Computed values

Compound, Space group, Functional, Remark, Computed band gap [eV]
Ba2CeMnS5, Cmc2_1, DFT-HSE06, -, 1.52
Sr2Pd6Ge, Fm-3m, DFT-HSE06, -, 0.00
barysilite (Pb8MnSi6O21), -, DFT-HSE06, -, 3.76
Co12Ge4C, P4/mmm, DFT-HSE06, -, 0.00
Pd2AuIn, Fm-3m, DFT-HSE06, -, 0.00
Na4Pm3TbS8, R-3m, DFT-HSE06, 4f levels left out, 3.09
SrAs2O6, P-31m, GW (G₀W₀@r2SCAN), -, 6.56
FeCo4Ge, C2/m, DFT-HSE06, -, 0.00
C4H4N4O8, P-1, r2SCAN+rVV10, -, 3.76
LiPu2Cl6, P2_1/c, DFT-HSE06, -, 0.32
Ba2TiAs3, Cmcm, r2SCAN+rVV10, -, 0.00
BaIrF6, R-3, DFT-HSE06, -, 2.06
YCoPd2Ga4, R-3m, DFT-r2SCAN, -, 0.00
NbCoRu, C2/m, DFT-r2SCAN, -, 0.00
ScIn2I5, Cm, r2SCAN+rVV10, -, 1.93
LiOH, P4/nmm, DFT-HSE06, -, 6.15
Bi17W3O34, P1, DFT-HSE06, -, 1.29
Rb3AuH4, Pmmn, DFT-HSE06, -, 2.84
C5H4Br13Cu5N, P-1, DFT-HSE06, -, 1.74
NaVS2F2, P21/m, DFT-r2SCAN, -, 0.00
LiCa7Ge3H3, Pnma, DFT-HSE06, -, 1.24
MgAg3Ga2, Cmmm, DFT-r2SCAN, -, 0.00
NpP2BrO8, P-1, DFT-r2SCAN, -, 0.58
ScPd2Sb, Pmmn, DFT-HSE06, -, 0.00